Computed values

According to ωB97M-V/C-PCM//B3LYP-D4, the cleavage of the Hf–O bond by aqueous HF$_2$⁻ in the Hf(OH)$_3$-OHf(OH)$_3$ cluster model of HfO$_2$ (etchant at 1 mol/L, no additional explicit waters, path with prior binding of the new group to the metal) (remark: this method missed its lab check; a lower path may exist; the metal has fewer neighbors than in many solids, so may react far more easily than its film; the metal may hold too few waters; with so few waters the barrier may be far off; ωB97M-V's barriers on metals are below measured ones; forms with a further bridge, which can be much lower, were left out) has a ΔG‡(25 °C, largest rise from reactants or any earlier minimum) of 76.9 kJ/mol and a log10 of the pseudo-first-order Eyring rate constant per bond in s⁻¹ at 25 °C and 1 mol/L etchant of -0.7.

According to LC-ωPBE-D3(BJ)/SMD//B3LYP-D4, the aqueous cleavage of the Y-O bond of YCl2(H2O)-OY(OH)2(H2O) (a cluster model of Y2O3) by HF2⁻ (3 further explicit waters, etchant at 1 mol/L, an alternative to the lowest path found, a path on which the metal first binds the new group) (remark: this method missed its lab check; the metal has fewer neighbors than in many solids, so may react far more easily than its film; the metal may hold too few waters; ωB97M-V's barriers on metals are below measured ones; forms with a further bridge, which can be much lower, were left out) has a ΔG‡(25 °C, largest rise from reactants or any earlier minimum) of 55.6 kJ/mol.

According to ωB97M-V/C-PCM//B3LYP-D4, reaction of aqueous OH⁻ with Sn(OH)$_3$–OIn(OH)$_2$(H$_2$O) breaking the Sn–O bond (cluster model of an oxide of In, Ga, Zn or Sn, e.g. IGZO or ITO) (3 extra explicit H2O, [etchant] = 1 M, hydrolysis pathway) (remark: this method missed its lab check; the metal has fewer neighbors than in many solids, so may react far more easily than its film; the metal may hold too few waters; ωB97M-V's barriers on metals are below measured ones; forms with a further bridge, which can be much lower, were left out) has a ΔG‡(25 °C, largest rise from reactants or any earlier minimum) of 48.9 kJ/mol and a log10 of the pseudo-first-order Eyring rate constant per bond in s⁻¹ at 25 °C and 1 mol/L etchant of 4.2.

According to LC-ωPBE-D3(BJ)/SMD//B3LYP-D4, Si nitride Si-N bond cleavage by OH⁻ (SiF$_3$-N(SiH$_3$)$_2$ cluster, aqueous phase) (6 extra explicit H2O, [etchant] = 1 M, second alternative to the lowest path found, associative) (remark: this method missed its lab check; rough, as a constrained structure stands in for a saddle; ωB97M-V's Si-N barriers are far below those from measured etch rates) has a ΔG‡(25 °C, largest rise from reactants or any earlier minimum) of 69.0 kJ/mol.

At the LC-ωPBE-D3(BJ)/SMD//B3LYP-D4 level, In–P bond oxidation in In(OH)$_2$(H$_2$O)-PH$_2$ (InP cluster model) by aqueous H$_2$O$_2$ (1 extra explicit H2O, etchant concentration 1 mol/L, multi-step oxidative route) (remark: this method missed its lab check; the metal has fewer neighbors than in many solids, so may react far more easily than its film; the metal may hold too few waters; ωB97M-V's barriers on metals are below measured ones) shows a ΔG‡(25 °C, largest rise from reactants or any earlier minimum) of 141.9 kJ/mol and a log10 of the pseudo-first-order Eyring rate constant per bond in s⁻¹ at 25 °C and 1 mol/L etchant of -12.1.

At the ωB97M-V/C-PCM//B3LYP-D4 level, Si-O scission by HF with HCl (aqueous, SiO$_2$ modeled as the cluster Si(OSiH$_3$)(OH)F-OSiH$_3$) (associative mechanism, 3 additional explicit waters, preformed etchant complex at 1 mol/L) (remark: this method missed its lab check) shows a ΔG‡(25 °C, largest rise from reactants or any earlier minimum) of 59.0 kJ/mol and a log10 of the Eyring rate constant per bond (s⁻¹) at 25 °C and 1 M preassociated etchant of 2.5.

According to DLPNO-CCSD(T)/CBS//B3LYP-D4 plus ωB97M-V/SMD solvation, the aqueous cleavage of the Si-Si bond of Si(OH)3-SiH2SiH3 (a cluster model of silicon) by F⁻ (3 further explicit waters, etchant at 1 mol/L, associative path) (remark: this method missed its lab check) has a ΔG‡(25 °C, largest rise from reactants or any earlier minimum) of 47.8 kJ/mol and a log10 of the pseudo-first-order Eyring rate constant per bond in s⁻¹ at 25 °C and 1 mol/L etchant of 4.4.

According to ωB97M-V/C-PCM//B3LYP-D4, H$_3$PO$_4$-mediated hydrolytic scission of the Si–O bond in aqueous SiF$_3$-OZr(OH)$_3$ (a molecular model of zirconium silicate) (plus 3 explicit H2O, etchant conc. 1 M, proceeding associatively on a path other than the lowest found) (remark: this method missed its lab check; the metal has fewer neighbors than in many solids, so may react far more easily than its film; the metal may hold too few waters; forms with a further bridge, which can be much lower, were left out) has a ΔG‡(25 °C, largest rise from reactants or any earlier minimum) of 47.9 kJ/mol.

At the ωB97M-V/SMD//B3LYP-D4 level, Si-N bond scission by aqueous HF in Si(NH$_2$)$_3$-NH$_2$ (a model cluster for Si3N4) (etchant at 1 mol/L, no additional explicit waters, associative path) (remark: this method missed its lab check; ωB97M-V's Si-N barriers are far below those from measured etch rates) shows a ΔG‡(25 °C, largest rise from reactants or any earlier minimum) of 32.2 kJ/mol and a log10 of the pseudo-first-order Eyring rate constant per bond in s⁻¹ at 25 °C and 1 mol/L etchant of 7.2.

According to r2SCAN-D4/SMD//B3LYP-D4, F⁻ attack on a SiF$_3$-N(CH$_3$)SiH$_3$ cluster representing SiCN with Si–N bond rupture in aqueous medium (with 3 extra explicit water molecules and 1 M etchant, via an associative route) (remark: this method missed its lab check; ωB97M-V's Si-N barriers are far below those from measured etch rates) has a ΔG‡(25 °C, largest rise from reactants or any earlier minimum) of 33.2 kJ/mol and a log10 of the pseudo-first-order Eyring rate constant per bond in s⁻¹ at 25 °C and 1 mol/L etchant of 7.0.

At the ωB97M-V/SMD//B3LYP-D4 level, aqueous-phase breaking of the Si–O bond in SiF-O by H$_3$PO$_4$ at a corner of the triangular prism Si$_6$O$_9$, on the edge linking its two triangles, the remaining corners H-terminated, as a cluster model of SiO$_2$ (plus 3 explicit H2O, etchant conc. 1 M, proceeding associatively on a path other than the lowest found) (remark: this method missed its lab check) shows a ΔG‡(25 °C, largest rise from reactants or any earlier minimum) of 79.5 kJ/mol.

At the PBE0-D3(BJ)/SMD//B3LYP-D4 level, the solution-phase oxidation by HO$_2$⁻ of the Ge–Si linkage in GeH$_2$(SiH$_3$)–SiH$_3$ (a cluster mimicking SiGe, with water as solvent) (4 extra explicit H2O, [etchant] = 1 M, multistep oxidation, not the lowest path found) (remark: this method missed its lab check; ωB97M-V's barriers for Ge and SiGe are far above those from measured etch rates) shows a ΔG‡(25 °C, largest rise from reactants or any earlier minimum) of 45.3 kJ/mol.